Simulation summary

Compound & Space group & System & Method & Average DOS within approximately ±0.4 eV of the Fermi level [states/eV per atom] \\
\hline
trigonal WTaS3Te & P3m1 & neutral native S interstitial, 24-atom cell & r2SCAN+rVV10 & 0.521 \\